Calculated properties

Q: What does HSE06 give for rhombohedral Cd₂SbCl₇ (R3̄m)?
A: The calculated minimum direct energy gap is 3.34 eV.

Q: What does HSE06 give for CuAlSiTe4 (I-4)?
A: The calculated minimum direct energy gap is 2.06 eV.